MACE-MPA-0+D3(BJ) (machine-learned potential) gives N2 O1 Ta1 Y1 (Ima2, no. 46) an enthalpy of formation of -2.07 eV per atom.

PET-OMat-S (machine-learned potential) gives Br7 Mn2 Rb3 (I4/mmm, no. 139) (remark: not the ground state) an enthalpy of formation of -1.42 eV per atom.

LDA gives Al1 Fe3 Y2 (P6_3/mmc, no. 194) (remark: doubtful: it includes the strain energy of another functional's geometry) an enthalpy of formation of -0.11 eV per atom.

HSE06 predicts that Ga2 In4 P5 Sb1 (C2, no. 5) (remark: doubtful: it includes the strain energy of another functional's geometry) has an enthalpy of formation of -0.32 eV per atom.

PET-OMAD-S (machine-learned potential) gives Ge1 Pb5 Si1 Sn1 (P222, no. 16) an enthalpy of formation of 0.30 eV per atom.

r2SCAN gives Ge3 Ti2 Zr4 (Amm2, no. 38) an enthalpy of formation of -0.64 eV per atom.

HSE06+D3(BJ) predicts that a sheet of CaC12 (P6/mmm) (1 layer) (remark: doubtful: it includes the strain energy of another functional's geometry) has an enthalpy of formation of 0.04 eV per atom.

LDA gives Ag1 In3 P2 Te2 (P-4m2, no. 115) an enthalpy of formation of -0.20 eV per atom.

PBEsol gives As3 Ga7 N3 Sb1 (R3, no. 146) an enthalpy of formation of -0.19 eV per atom.

r2SCAN+SOC gives In1 La3 Pt3 Sn2 (Amm2, no. 38) an enthalpy of formation of -1.14 eV per atom.

vdW-DF2 predicts that SrLa3Ag2Zn2 (Cm) (remark: doubtful: it includes the strain energy of another functional's geometry) has an enthalpy of formation of -0.27 eV per atom.

HSE06+D3(BJ) predicts that a sheet of NbSe5 (Cmcm) (1 layer) (remark: doubtful: it includes the strain energy of another functional's geometry) has an enthalpy of formation of -0.31 eV per atom.